Computed values

We ran rev-vdW-DF2 on the Mo2N(001) slab (β phase, Mo/N termination) with Mo(C6H6)(NH2) adsorbed and found that its net atoms-in-molecules (AIM) charge of the adsorbate is -0.23 e, its work function change upon adsorption at one adsorbate per 1.08 nm² is -0.59 eV and its ω_max of the adsorbate (harmonic) is 3402 cm^-1.
We ran r2SCAN+rVV10 on the reaction Si-CH3 + HCl → Si-Cl + CH4 of one molecule with one Si-CH3 bond in hydrogenated amorphous silicon carbide (a-SiC:H, 42 at.% H, Si40C44H60 cell) (lowest among the bonds of this kind examined) (remark: barely checked against measurements; the glass is a bond-switching model; probably about 0.2 eV too low, to judge by coupled cluster on molecules) and found that its transition-state energy relative to the gas-phase molecule and pristine glass is 0.90 eV.
We ran scalar-relativistic MP2 on a two-atom system of uncharged He and Re in free space (energies in the center-of-mass system, collision at zero impact parameter, lowest state found) (remark: not checked against measurements) and found that its r_min(E = 300 eV) is 0.4728 angstrom, its r_min(E = 1000 eV) is 0.2988 angstrom and its r_min(E = 3000 eV) is 0.1835 angstrom.
We ran scalar-relativistic PBE0 on a two-atom system of uncharged La and Hg in free space (lowest potential curve found, separated-atom asymptote set to zero) (remark: not checked against measurements) and found that its E_int at R = 0.9 Å is 572.2 eV, its E_int at R = 1 Å is 358.2 eV, its E_int at R = 1.1 Å is 227.6 eV, its E_int at R = 1.2 Å is 147.3 eV, its E_int at R = 1.3 Å is 97.25 eV and its E_int at R = 1.4 Å is 65.32 eV.
When regular Ga-O bonding site near the all-amorphous interface of Al2O3 on InGaZn4O7 (0.3 Å into the amorphous InGaZn4O7 from interface 1, total charge 0, reaction: Ga-O + H2 → Ga-H + H-O) is calculated with RPBE + transition-state theory with a kT/h prefactor (remark: one path at one site in one model; an end point may not be fully relaxed; the products have a lower arrangement; not checked against measurements), the log10 of the reverse-reaction rate per second with zero-point vibrational energy correction, 125 °C is 10.3 and the log10 of the reverse-reaction rate per second with zero-point vibrational energy correction, 400 °C is 11.6.
When Co on the Si site in zinc-blende SiGe (ordered alloy, lowest-energy configuration for each charge state) is calculated with HSE06 (remark: not checked against measurements), the V_rel (q = -2, EF = VBM) is 2.4 Å3, the defect relaxation volume in charge state -2 at EF = E_CBM is 8.1 Å3, the strain derivative of the defect formation energy, dE_f/dε, for biaxial tension in the (001) plane, q = -2, EF at the VBM is -17 meV/% and the strain coefficient of the formation energy for uniaxial stress along [110], tension positive, charge state q = -2, EF = VBM is -8 meV/%.
We ran transition-state theory on ωB97M-V//PBE0-D3(BJ) on the gas-phase reaction W(NEtMe)6 → W(NHMe)(NEtMe)5 + C2H4 (remark: not checked against measurements) and found that its log10 k_uni (s⁻¹) in the high-pressure limit at 200 °C is -17.7, its log10 k_uni (s⁻¹) in the high-pressure limit at 300 °C is -12.3 and its log10 k_uni (s⁻¹) in the high-pressure limit at 400 °C is -8.5.
When TiF4 adsorbate on Al-terminated γ-TiAl (110) is calculated with r2SCAN+rVV10//rev-vdW-DF2 (remark: the same calculation in rev-vdW-DF2 missed its lab check; the slab's lower magnetic state isn't used), the surface binding energy of the adsorbate, Eb (negative if bound) is -2.90 eV and the formation energy, ΔE_form, using solid Ti, HF gas and H2 gas as references is -8.84 eV.
When the reaction CH3C(C)CHC(CH3)CH2O* → CH3C(C)CHC(CH3)CHO* + H* on Ru(10-11) is calculated with harmonic transition-state theory on rev-vdW-DF2 (remark: this method missed its lab check on barriers), the decadic logarithm of the forward rate coefficient in s⁻¹ at 200 °C is 8.7, the decadic logarithm of the forward rate coefficient in s⁻¹ at 300 °C is 9.6, the decadic logarithm of the forward rate coefficient in s⁻¹ at 400 °C is 10.2 and the log10 of the reverse rate constant in s⁻¹ at 300 °C, per site at unit coverages is 1.1.
When gas-phase negative ion formation via e⁻ + SnClBr → SnBr⁻ + Cl is calculated with ωB97M-V//ωB97X-D3(BJ) (remark: not checked against measurements), the minimum energy thermochemically required for the reaction at 0 K is 2.50 eV.
We ran HISS on a substitutional nitrogen impurity (N_O) in amorphous InGaZnO4 prepared by melt quenching at 3 K/ps (O site, d(Ga–O) = 1.89, 1.89, 1.92 Å in the defect-free cell, EF = E_CBM, chemical potentials from ½N2 and ½O2) (remark: a learned potential made the glass; not checked against measurements, and a related check on crystals missed; one site in one model) and found that its energy required to form the defect in charge state -1 is 3.45 eV.
When H loss from adsorbed SiH4 to give SiH3* and H* on Co/Si-terminated CoSi(100) with 20.5 atoms/nm² of predeposited Co (surface cell area 1.17 nm²) is calculated with r2SCAN+rVV10//rev-vdW-DF2 (remark: the same calculation in rev-vdW-DF2 missed its lab check on clean surfaces' barriers; the energy of spin polarization is rev-vdW-DF2's; it may split as it lands; the barrier may be too low, as DFT didn't follow the whole path; the slab's lower magnetic state isn't used), the Ea from the adsorbed reactant is 0.04 eV.